gaseous Hf(NH2)4, name: tetraamidohafnium by G0W0@ωB97X-D3(BJ)//ωB97X-D3(BJ) (remark: not checked against measurements) → ionization energy of occupied level 1, counted from the highest, degenerate levels grouped 9.1 eV, ionization energy of occupied level 2, counted from the highest, degenerate levels grouped 9.4 eV, ionization energy of occupied level 3, counted from the highest, degenerate levels grouped 9.8 eV, ionization energy of occupied level 4, counted from the highest, degenerate levels grouped 12.5 eV, ionization energy of occupied level 5, counted from the highest, degenerate levels grouped 13.3 eV, ionization energy of occupied level 6, counted from the highest, degenerate levels grouped 15.7 eV
AlH3(N(CH3)3) adsorbed on Al-terminated θ-CuAl2(001) precovered with 2.2 Me-amd per nm², 1.83 nm² cell, Me-amd: N,N'-dimethylacetamidinate by rev-vdW-DF2 (remark: the layer has a lower arrangement that the search missed) → d(Al_ads–Cu_surf), shortest 2.52 Å, shortest aluminum-aluminum bond from adsorbate to surface 2.69 Å, d(H_ads–Al_surf), shortest 1.76 Å, internal Al-N bond length of the adsorbate 2.18 Å, internal C-N bond length of the adsorbate 1.48 Å, maximum Al-H bond length within the adsorbate 1.79 Å
CH₄ adsorbate on Ge(111) with a complete Ge–H termination layer, non-dissociative adsorption, θ = 0.80 nm⁻² by r2SCAN+rVV10 → shortest nonbonded H···H distance between adsorbate and surface 2.61 Å, largest change in carbon-hydrogen bond length on adsorption 0.001 Å
amorphous In-Zn oxide (In:Zn = 1:3), Zn atom (bonded to 4 O at 1.91 to 1.97 Å), defect-free, quenched sample 7 by LAK on r2SCAN geometries (remark: such values missed their lab check; a learned potential made the glass) → QCC C_Q for Zn-67 -15.7 MHz
Ag(111) slab, initially bare, with Br surface coverage of 10.4 atoms per square nanometre, reaction HBr(g) → Br(surface) + 1/2 H2(g), periodic surface cell, 0.86 nm² in area by RPBE//r2SCAN+rVV10 (remark: r2SCAN+rVV10 missed its lab check; a rebuilt layer, which a real surface needn't reach) → mean energy of reaction for building up this coverage from zero -0.33 eV
substitutional Nb at the Co site 0.9 Å below the Co/Si-terminated CoSi(100) surface by rev-vdW-DF2 (remark: this method missed its lab check on pure metals) → ΔE_seg (this site minus the equivalent site at 4.3 Å depth) -1.74 eV
θ-Al₂O₃, N replacing O next to N replacing O, charge -1, spin 1/2, on the O site with 3 Al at a mean 1.79 Å and the O site with 3 Al at a mean 1.79 Å, about C2h symmetry, nucleus: O with 3 Al at 1.78 to 1.87 Å, 2.92 Å from the atom with the most spin, mean of 4 alike by DD-PBE0 on HSE06 geometries (remark: this charge is never the stable one) → isotropic hyperfine parameter a for ¹⁷O -2.05 MHz, ¹⁷O anisotropic HFCC A_aniso (A∥ = A_iso + 2A_aniso) -1.10 MHz, ¹⁷O quadrupolar coupling constant CQ 3.00 MHz, net spin within the atom's Voronoi cell 0.005 electrons
alpha-Ga₂O₃, Fe replacing Ga, charge state +2, 3 unpaired electrons by PBEsol (partly with r2SCAN force constants) + T-matrix (remark: not checked against measurements; the defect's scattering is probably a little low; a charged defect's resonance can depend on the cell's size; leaves out scattering by the defect's spin or reorientation) → lowest resonant phonon-scattering frequency, sharp or broad, from the scattering phase shifts 3.2 THz
amorphous InGaZnO4 (cooled at 3 K/ps), O atom (bonded to 1 In, 1 Ga and 1 Zn; 2.73 Å from the defect) at an O vacancy holding two H (charge +2; as one H on metal and a hydroxyl; the missing O was bonded to 2 In and 2 Zn; nearest metals In at 2.1 Å, In at 2.1 Å, Zn at 2.2 Å, Zn at 2.5 Å and Ga at 3.4 Å) by r²SCAN (remark: not checked against measurements; a learned potential made the glass; without the cell's charged background, about 0.2 eV higher per unit of positive charge; with the core hole its sign may differ) → initial-state O 1s binding energy relative to the average for oxygen in the defect-free film -0.15 eV, initial-state ΔBE(O 1s) vs. the same atom without the defect 0.14 eV
low quartz SiO₂(101̄0) with 7.6 vicinal silanols per square nanometre, etch step (*O)2SiF2 + HF(g) + NH3(g) → (*O)SiF3 + *OH + NH3(g) (HF breaking the Si-O back bond, with NH3 as the proton's relay; once the site has reacted with 1 HF), simulation box with 1.31 nm² in-plane area by r2SCAN+rVV10 (remark: not checked against measurements; a better way to the gas may need less) → desorption energy of the gas-phase product 0.67 eV
subsurface interstitial P under the Si-terminated TaSi2(10-12) surface, 1.0 P atoms/nm², most stable site up to 2.15 Å deep by rev-vdW-DF2 (remark: a host atom moved far off its site; metastable, as a structure with a displaced host atom lies over 1 eV lower) → maximum displacement of the host atoms 1.36 Å, lattice distortion energy of the host 4.45 eV
diffusion of the pair of substitutional Cu and a vacancy on Al sites along the Σ3 (112)[1-10] symmetric tilt grain boundary in L12 Al3Sc by GGA-PBEsol (remark: not checked against measurements) → barrier height for diffusive migration along [11̄0] 0.83 eV, barrier height for diffusive migration along [111̄] 1.17 eV, minimum migration barrier over directions, relative to the bulk value -0.33 eV, migration barrier in the easiest direction minus the bulk's, plus the segregation energy -0.59 eV